Computed values

[r²SCAN] BaCaOTe [P6_3mc, No. 186]: energy of formation = -2.32 eV/atom
[HSE] Sn3InN [Pm-3m, No. 221]: energy of formation = 0.58 eV/atom
[r²SCAN] BeZnSi2P4 [I-4, No. 82]: energy of formation = -0.42 eV/atom
[GGA-PBEsol] Mg2ZnCd3Se4Te2 [Cm]: energy of formation = -0.65 eV/atom
[GGA-PBEsol] In3Al2P2As3 [R3m, No. 160]: energy of formation = -0.28 eV/atom
[MS-PBEl] CaPdGa6 [P4/mmm, No. 123] (remark: doubtful: the cell isn't fully relaxed): energy of formation = -0.46 eV/atom
[PET-OMAD-S (machine-learned potential)] Au2InSn [R3m, No. 160]: energy of formation = -0.09 eV/atom
[rev-vdW-DF2] Si2AsN3 [P2_1, No. 4] (remark: doubtful: it includes the strain energy of another functional's geometry): energy of formation = -0.18 eV/atom
[GAM] Pb7Si3C4 [R3m, No. 160]: energy of formation = 1.02 eV/atom
[PET-OMAD-S (machine-learned potential)] CaCu2Al [R-3m]: energy of formation = -0.24 eV/atom
[PET-MAD-S 1.6 (machine-learned potential)] In2PAs [R3m, No. 160]: energy of formation = -0.37 eV/atom
[r²SCAN] RuAu3 [Pm-3m, No. 221]: energy of formation = 0.46 eV/atom
[r²SCAN] Nb2Ru2CN2 [Imm2]: energy of formation = -0.28 eV/atom
[GGA-PBEsol] CdZnS2 [Pmn21]: energy of formation = -0.72 eV/atom
[TM] Ti2In2N [R-3m, No. 166]: energy of formation = -0.90 eV/atom
[rev-vdW-DF2] In4AlP5 [Imm2] (remark: doubtful: it includes the strain energy of another functional's geometry): energy of formation = -0.28 eV/atom
[MACE-MPA-0 (machine-learned potential)] Y2Pt3Zn [R-3m, No. 166]: energy of formation = -1.01 eV/atom
[GGA-PBEsol] HgAsP [R3m, No. 160]: energy of formation = 0.09 eV/atom
[LAK] Ta2VN3 [Amm2, No. 38] (remark: doubtful: it includes the strain energy of another functional's geometry): energy of formation = -1.20 eV/atom
[GGA-PBEsol] GaAlIn2As2PSb [Pm, No. 6]: energy of formation = -0.19 eV/atom
[LDA] Ta3Be2 [P4/mbm]: energy of formation = -0.15 eV/atom
[AM05] Sr2Ag2SeTeF2 [P4mm]: energy of formation = -2.09 eV/atom
[GGA-PBEsol] CdHgIn2F10 [P-1, No. 2]: energy of formation = -2.13 eV/atom
[GGA-PBEsol] In2GaSbAs2 [I-4m2]: energy of formation = -0.14 eV/atom